DFT results

| formula | case | method | remark | result |
|---|---|---|---|---|
| amorphous 2:1:2 indium-gallium-zinc oxide | O atom (of those within 4 Å) whose 1s level changes most at an O vacancy holding one H (charge -1; with two electrons trapped on metals) | LAK ΔSCF on r2SCAN geometries | not checked against measurements; a learned potential made the glass; most sites may ionize in a larger cell; some sites aren't minima in HSE06; some sites include a lasting rearrangement of the glass; most sites are probably less stable than at charge +1 | O 1s XPS BE shift variability between sites (1 SD, n = 25) 0.57 eV |
| amorphous 1:4:1 indium-gallium-zinc oxide | hydroxyl's O at interstitial H (charge -1; with two electrons trapped on metals) | HSE06 ΔSCF on r2SCAN geometries | a learned potential made the glass; some sites may ionize in a larger cell; some sites aren't minima in HSE06; most sites include a lasting rearrangement of the glass; most sites are probably less stable than at charge +1 | O 1s XPS BE shift variability between sites (1 SD, n = 34) 0.51 eV |